r2SCAN run on Ga/F co-substituted polar orthorhombic Hf0.5Zr0.5O2, Ga at 3.12% of the cation sublattice and F at 1.56% of the anion sublattice, fully relaxed (zero stress), one Zr16Hf15GaO63F SQS realization, single ferroelectric domain, Voigt axes 1 ∥ long lattice vector and 3 ∥ P counted from fluorite (remark: not checked against measurements) finished: elastic constant C44 = 85 GPa, elastic constant C55 = 81 GPa, elastic constant C66 = 121 GPa
optB86b-vdW on r2SCAN geometries run on V2N [P-31m], dissolved Ag, rich limits set by the pure elements or spontaneous vacancies, ignoring other compounds (remark: not checked against measurements) finished: equilibrium Ea for interstitial diffusion from the ground-state site, V-rich = 4.02 eV, equilibrium Ea for interstitial diffusion from the ground-state site, N-rich = 5.66 eV
r2SCAN run on amorphous gallium-zinc oxide (5:1 Ga:Zn), Ga atom (bonded to 4 O; 3.82 Å from the defect) at an O vacancy with one H 4.0 Å away (charge +1; as H on metal; the missing O was bonded to 3 Ga; the metals nearest to the vacant site are Ga at 1.7 Å, Ga at 2.1 Å, Ga at 2.4 Å, Ga at 3.0 Å and Ga at 3.4 Å) (remark: not checked against measurements; a learned potential made the glass; includes a lasting rearrangement of the glass; without the cell's charged background, about 0.2 eV higher per unit of positive charge; with the core hole its sign may differ) finished: initial-state Ga 1s core-level shift (CLS) from the mean Ga binding energy in the defect-free film = -0.25 eV, initial-state contribution to the Ga 1s binding energy shift, referenced to the same atom with no defect present = -0.05 eV
rev-vdW-DF2 run on α-cristobalite SiO2(101) with 4.9 single silanols per nm², band of the torsion of OH bonded to Si (mixed with the C-O stretch of O bonded to Al and C; Al-O stretch of O bonded to Al and C; the higher in wavenumber of 2 such; one mode per cell) at the reacting site after the step O-SiMe3* + AlMe2(OiPr) → O-AlMe(OiPr)* + SiMe4 (earlier: SiMe3(NMe2) binds at O-H and loses NMe2 as HNMe2), 1.6 nm² cell (remark: not checked against measurements; the product may have lower forms) finished: surface-normal component of the infrared intensity per cell = 80 km/mol
r2SCAN+rVV10 run on Ir_1 on monolayer MoS2 finished: shortest adatom–S bond length at the saddle point of the hop with the lowest activation energy = 2.23 Å, zTS − z_top(clean) for the lowest-barrier hop = 1.40 Å, atoms-in-molecules (AIM) charge at the saddle point of the minimum-barrier hop = 0.23 e, absolute Hirshfeld spin moment of the adatom at the saddle point of the easiest hop = 0.64 Bohr magnetons
HSE06 run on gallium(III) phosphide, point defect Hf_Ga, spin magnetic moments of 0 and 1 μB in charge states +1 and 0, respectively (remark: from an extrapolated curve; such barriers missed their lab check, and real ones can be far lower) finished: Eb,n (classical, CC diagram, q = +1 before capture) = 1.01 eV
optB86b-vdW on r2SCAN geometries run on rhodium aluminide [Pm-3m], vacancy-mediated migration of osmium, substituting for Rh, as a complex with a vacant Rh site (remark: not checked against measurements) finished: Eb(solute–vacancy), with Eb > 0 for attraction = -0.06 eV
HSE06 run on m-zirconium dioxide, point defect Co_Zr, charge -1, spin 2, about C1 symmetry, nucleus: O with 1 Co at 1.95 Å and 2 Zr at 2.08 to 2.14 Å, 1.95 Å from the atom with the most spin finished: integrated p spin density inside the atomic PAW sphere = 0.134 electrons
HSE06 on r2SCAN geometries run on amorphous gallium-zinc oxide (1:1 Ga:Zn), Zn atom (bonded to 4 O at 1.92 to 2.07 Å) (the lower in coupling of 2 such), quenched, defect-free, sample ID 6 (remark: such values missed their lab check; a learned potential made the glass) finished: ⁶⁷Zn NMR quadrupolar coupling parameter C_Q = -21.8 MHz
r2SCAN+rVV10//rev-vdW-DF2 run on surface decomposition of NH2* to NH* + H* on the Al termination of Ni2Al3(10-11) (remark: not checked against measurements) finished: reaction energy at infinite separation of the adsorbed species = -0.08 eV
LAK on r2SCAN+rVV10 geometries run on 2H-MoS2 (P63/mmc) with I on 6.25% of the S sites (2.3×10²¹ cm⁻³), bulk layered crystal, periodic array of neutral dopants, at the undoped r2SCAN+rVV10 lattice, no spin-orbit coupling (remark: not checked against measurements) finished: EF − E_CBM of the pure host at equal electron concentration with a homogeneous compensating background charge = 0.183 eV
r2SCAN+rVV10 run on gallium antimonide, point defect Gd_Ga finished: shortest Gd–Sb separation, defect charge 0 = 2.94 Å, gadolinium displacement from the lattice site in the 0 charge state = 2.24 Å